Calculated properties

According to r2SCAN, NiYB2 (Amm2) (in the unit cell of YNiC2) has a min. optical phonon freq. at Γ (imag. as negative) of 167.2 cm-1.

According to PBEsol, Al2Cu2SeS3 (C2) (uniaxial [010] strain of +2%) has a min. optical phonon freq. at Γ (imag. as negative) of 73.44 cm-1.